DFT-PBEsol predicts that the (010) facet of Ta$_2$W$_2$C$_3$Si in #12 (7.7 Å film) has a N(E) within ~0.2 eV of E$_F$ of 0.468 states/eV per atom.
DFT-HSE06 predicts that the (10$\bar{1}$1) facet of Ti$_3$Nb$_2$Al$_2$ in #166 (7.6 Å film) has a N(E) within ~0.2 eV of E$_F$ of 0.838 states/eV per atom.
vdW-DF-C09 predicts that the (110) facet of ScHfIrPd in #216 (9.2 Å film) (remark: doubtful) has a N(E) within ~0.2 eV of E$_F$ of 0.629 states/eV per atom.
WC gives a (110)-oriented slab of Zr$_3$Fe$_2$Cu (about 9 Å thick, with Au for the outermost Cu) a N(E) within ~0.2 eV of E$_F$ of 0.842 states/eV per atom.
HISS gives the (10$\bar{1}$1) facet of Pt$_2$Ag in #164 (13.6 Å film) a N(E) within ~0.2 eV of E$_F$ of 0.602 states/eV per atom.
DFT-r2SCAN predicts that a (100)-oriented URh2Ge2 surface in P4/nmm, no. 129 (4.1 Å film) (remark: not the ground state) has a N(E) within ~0.2 eV of E$_F$ of 0.608 states/eV per atom, an electron spin polarization in an energy window around E$_F$ of 36.62 % and a largest on-site spin moment of 2.172 μ_B.
r²SCAN+rVV10 predicts that TiV$_5$ in #12 has a N(E) within ~0.2 eV of E$_F$ of 1.649 states/eV per atom.
DFT-PBEsol gives the (110) surface of V4Pt5Au in P4/mmm (7.6 Å film) a N(E) within ~0.2 eV of E$_F$ of 1.235 states/eV per atom.
DFT-r2SCAN gives YNiSn in P-62m a N(E) within ~0.2 eV of E$_F$ of 0.362 states/eV per atom.
DFT (LDA) gives the (100) facet of Zn$_2$InAl$_2$ in #139 (9.9 Å film) (remark: doubtful) a N(E) within ~0.2 eV of E$_F$ of 0.424 states/eV per atom.
r²SCAN+rVV10 predicts that the (10-10) surface of V2Fe3Si in P63/mmc (8.0 Å film) (remark: doubtful) has a N(E) within ~0.2 eV of E$_F$ of 0.791 states/eV per atom, an electron spin polarization in an energy window around E$_F$ of -19.12 % and a largest on-site spin moment of 3.190 μ_B.
SCAN+rVV10 gives the (100) facet of CaNiGe in #129 (10.3 Å film) a N(E) within ~0.2 eV of E$_F$ of 0.765 states/eV per atom.